Crystal; System; Theory; Hirshfeld charge on Ti [e]; Hirshfeld charge on O [e]; Hirshfeld charge on F [e]
gaseous TiOF⁺; singlet, cation of: fluorooxotitanium; ωB97X-D3(BJ); 1.37; -0.22; -0.15